First-principles data

- La₂Y₂Zn₃Ga in R3m, No. 160: rVV10 (remark: doubtful: it includes the strain energy of another functional's geometry) E_mix (ref. La₄Zn₃Ga and Y₄Zn₃Ga, both R3̄m) 21.01 meV/atom
- K₂ZrF₆ in C2/c, No. 15, (010) face, 11.4 Å thin film: DFT-r2SCAN IP 7.55 eV
- RuRhPtAl₃ in Amm2, No. 38, (010) face, 4.2 Å thin film: mBEEF (remark: doubtful: it includes the strain energy of another functional's geometry) surface energy γ 2.30 J m⁻²
- FeB in Cmcm, No. 63, point defect Bi(Fe), 1 out of 12: DFT-PBEsol (remark: doubtful: it relaxed to a cell whose proportions differ from the given one's by over 8%) DOS within ~0.4 eV of EF 0.671 states/eV per atom, spin polarisation in the vicinity of the Fermi level -24.30 %, net μ_spin per cell 5.58 Bohr magnetons, largest single-site spin moment (m_max) 1.052 Bohr magnetons